Computed values

compound & space group & method & remark & net magnetic moment μ [Bohr magnetons per atom] \\
\hline
ZrTi2Ga4 & I4/mmm & r²SCAN & - & 0.00 \\
PaCsO$_3$ & Pm$\bar{3}$m, cubic & HSE & - & 0.00 \\
Bi2(SeO3)2(SeO4) & C2/c & HSE & - & 0.00 \\
TlAuS2 & P4/mbm & HSE & - & 0.00 \\
BaSiP$_2$ & C2/c, monoclinic & HSE & - & 0.00 \\
V$_9$O$_{22}$ & P2$_1$/m, monoclinic & r²SCAN & the magnetic order is undecided & 0.03 \\
Ni$_3$Ti$_5$ & R$\bar{3}$m, rhombohedral & r2SCAN+rVV10 & the magnetic order is undecided & 0.20 \\
TeSe$_3$O$_9$ & Cc, monoclinic & r²SCAN & - & 0.00 \\
beta-uranium sesquinitride & - & r²SCAN & - & 0.60 \\
Heusler Ni$_2$LiGe & Fm$\bar{3}$m, cubic & r²SCAN & the magnetic order is undecided & 0.06 \\
Ba(BrO3)2·H2O & C2/c & r²SCAN & - & 0.00 \\
silver chromium disulfide & R3m, rhombohedral & r²SCAN & - & 0.00 \\
zirconium trisulfide & P2$_1$/m, monoclinic & r2SCAN+rVV10 & - & 0.00 \\
Ga$_{10}$NiLa$_2$ & I4/mmm, tetragonal & r²SCAN & - & 0.00 \\
Sn$_4$Cu$_4$Tb$_3$ & Immm, orthorhombic & r2SCAN+rVV10 & 4f moments left out & 0.00 \\
Rh$_5$La$_2$B$_4$ & Fmmm, orthorhombic & r²SCAN & - & 0.00 \\
AgIn₂AsTe₂ & I4̄m2, #119 & r2SCAN+rVV10 & - & 0.00 \\
CaTi2SnO6 & Amm2 & r²SCAN & - & 0.00 \\
Al$_3$FeY$_2$ & R$\bar{3}$m, rhombohedral & r²SCAN & - & 0.43 \\
ScCrF6 & Fm-3m & r²SCAN & the magnetic order is undecided & 0.38 \\
SnIn$_2$Y & P4/mmm, tetragonal & r2SCAN+rVV10 & - & 0.00 \\
CrNbSi & P$\bar{6}$2m, hexagonal & r²SCAN & - & 0.73 \\
GaPt$_2$LaSi & P4/nmm, tetragonal & r²SCAN & - & 0.00 \\
wurtz-stannite MgCu$_2$SiS$_4$ & - & r²SCAN & - & 0.00 \\